According to DFT-r2SCAN, In(H2PO2)3 in R-3, No. 148 has a crystal density of 2.81 g cm⁻³, an E_compound − E_competing phases of 26 meV per atom and an E_coh of 3.96 eV per atom.

At the DFT-PBEsol level, TiMo in Fd-3m, No. 227 shows a crystal density of 7.73 g cm⁻³ and a density of states at the Fermi level of 1.60 per eV per atom.

According to r2SCAN+rVV10, RbMo2SbO8 in P2/c, No. 13 has a crystal density of 4.60 g cm⁻³, an E_compound − E_competing phases of 38 meV per atom and an E_coh of 5.23 eV per atom.

At the DFT-r2SCAN level, LiPd4InSi in P4/mmm, No. 123 shows a crystal density of 8.85 g cm⁻³, an E_coh of 4.21 eV per atom and a density of states at the Fermi level of 0.219 per eV per atom.

At the DFT-r2SCAN level, La9Sc7O24 in P-1, No. 2 shows a crystal density of 5.84 g cm⁻³ and an E_coh of 7.07 eV per atom.

At the r2SCAN+rVV10 level, KInIBr3 in Cc, No. 9 shows a crystal density of 3.72 g cm⁻³, an E_compound − E_competing phases of 20 meV per atom and an E_coh of 2.81 eV per atom.

According to DFT-r2SCAN, K2CdO2 in Pbcn, No. 60 has a crystal density of 3.88 g cm⁻³, an E_compound − E_competing phases of -22 meV per atom and an E_coh of 2.99 eV per atom.

At the r2SCAN+D4 level, Li2P2S6 in C2/m, No. 12 shows a crystal density of 2.17 g cm⁻³ and an E_compound − E_competing phases of 16 meV per atom.